First-principles data

When the point defect O_i× in TaMo (space group No. 129) (32-atom simulation cell) is calculated with DFT (r2SCAN), the density of electronic states g(E) within roughly 0.4 eV on either side of the Fermi level is 0.629 states/eV per atom.

We ran hybrid DFT (HSE06) on the point defect Zr_Bi× in Hf3Zr3AlBi2 (space group No. 189) (27-atom simulation cell) and found that its density of electronic states g(E) within roughly 0.4 eV on either side of the Fermi level is 0.433 states/eV per atom.

When Pt substituting for Ge (site 2 of 2) in Pd2Ge (space group P31m) (1 in 9) is calculated with MS1, the density of electronic states g(E) within roughly 0.4 eV on either side of the Fermi level is 0.377 states/eV per atom.

We ran optPBE-vdW on NbMo3Fe8 (space group P3m1) (remark: doubtful) and found that its density of electronic states g(E) within roughly 0.4 eV on either side of the Fermi level is 1.284 states/eV per atom, its electron spin polarization in an energy window around EF is 7.44 % and its maximum spin magnetic moment on a single atom is 0.968 Bohr magnetons.